La on Nb's site in ferroelectric LiNbO3 in R3c was studied in G0W0@r2SCAN + r2SCAN relaxation energies (remark: less sure for a partly filled d or f shell; an unsure finite-size correction; the host's gap is unsure; not converged with the cell's size; not checked against measurements), where its transition level above valence band (+4/+2) equals 1.08 eV. Within LC-ωPBE-D3(BJ)/SMD//B3LYP-D4, the breaking of the Si-Si bond by OH⁻ in aqueous solution (silicon below its native oxide modeled as the cluster Si(OSiH3)(SiH3)2-SiH3) (3 extra explicit H2O, [etchant] = 1 M, associative pathway) (remark: this method missed its lab check) is found to have a Gibbs energy of the reactant complex relative to the separated reactants (25 °C) of 37.1 kJ/mol, a Gibbs energy of the first intermediate relative to the separated reactants (adduct, 25 °C) of 21.6 kJ/mol, a Gibbs energy of the second transition state relative to the separated reactants (Si-Si breaks, 25 °C) of 52.8 kJ/mol, a Gibbs energy of the second intermediate relative to the separated reactants (with the bond broken and a new group on the center, 25 °C) of 28.0 kJ/mol and a Gibbs energy of the product complex relative to the separated reactants (25 °C) of -92.3 kJ/mol. Within HSE06 ΔSCF on r2SCAN geometries, Ti on Al's site next to interstitial H in wurtzite AlN in P63mc (charge 0, atom: Ti with 1 H at 1.72 Å and 4 N at 1.94 to 2.05 Å, part of the defect) (remark: such values missed their lab check, which had only other elements) is found to have a core-level Ti 2p binding-energy shift (relative to Ti on Al's site at charge +1) of -0.89 eV. Within optB88-vdW//rev-vdW-DF2, CH3C(CH2)OH* → CH3C(CH)OH* + H* on Al/Co-terminated CoAl(110) (remark: the same calculation in rev-vdW-DF2 missed its lab check) is found to have an activation barrier from the adsorbed reactant of 0.26 eV and an energy of the transition state relative to the gas-phase reactant of -1.18 eV.